Calculated properties

According to r2SCAN, Er3AlC (Pm-3m) has a states at the Fermi level per eV per atom of its element (Er 5d) of 0.12, a states at the Fermi level per eV per atom of its element (Al 3p) of 0.070 and a states at the Fermi level per eV per atom of its element (C 2p) of 0.015.
According to HSE06, Cs3Ce2AgSe6 (C2/m, #12) has a theoretical least direct gap of 1.55 eV and a theoretical band gap with spin-orbit coupling of 1.45 eV.